Calculated properties

Crystal	Case	Method	Remark	Transition-state energy (relative to the separated reactants) [eV]	Reverse barrier (from the adsorbed products) [eV]
hydroxylated monoclinic HfO2(-111), with 2.3 terminal OH, 2.3 bridging OH and 2.3 H2O per nm²	reaction O-H* + AlMe2(OiPr) → O-AlMe(OiPr)* + CH4 (first ligand exchange), 1.31 nm² cell	RPBE//r2SCAN+rVV10	r2SCAN+rVV10 missed its lab check on barriers	0.29	2.49